Calculated properties

1. tetragonal KGeTe2 (P-421c): PBEsol net spin moment 0.00 μB/atom
2. monoclinic GaAl3O6 (Cm): r2SCAN (on a learned potential's structures, which DFT didn't relax again where its forces were small, with any size correction from that potential's own relaxations) migration energy Em of Cu_i along the easiest route 0.13 eV
3. orthorhombic ScZr17Cu6Ga2Si28S3 (Amm2): LDA E_f -0.81 eV per atom
4. cubic Fe7Ni8Si8 (F-43m): r2SCAN net spin moment 1.04 μB/atom
5. Mo3Ni11C2 (Cmmm): r2SCAN E_f 0.13 eV per atom
6. rhombohedral CuPF6 (R-3): r2SCAN K0 24 GPa
7. tetragonal Li4Mn2TiSnO8 (P4122): r2SCAN+U volume 10.1 A^3/atom
8. tetragonal Ta52SiSe26 (P4): r2SCAN+D4 volume 20.2 A^3/atom
9. orthorhombic HfTi3N2(120) surface (Amm2): r2SCAN+rVV10 specific surface energy 2.63 J m-2
10. monoclinic BaAl2Te4 (P2/m): r2SCAN with spin-orbit coupling r2SCAN spin splitting at the valence band maximum 0.000 meV, r2SCAN k-linear spin-splitting coefficient at the VBM 0.00 eV Å, relative weight of the Rashba component in the r2SCAN valence-band-edge spin texture 0.00 %, r2SCAN spin splitting at the conduction band minimum 0.000 meV, linear-in-k spin-splitting parameter of the conduction band edge from r²SCAN 0.00 eV Å
11. monoclinic Be4TiN4 (C2/c): r2SCAN K0 221 GPa
12. orthorhombic Pt2AgAu3(100) surface (Amm2), slab: large: the study of adsorption in BEEF-vdW (on RPBE's structures) standard deviation σ_BEEF of the binding energy of adsorbed OH 0.18 eV, standard deviation σ_BEEF of the binding energy of adsorbed OOH 0.34 eV, spread of the binding energy difference between adsorbed OH and OOH across the BEEF-vdW ensemble 0.17 eV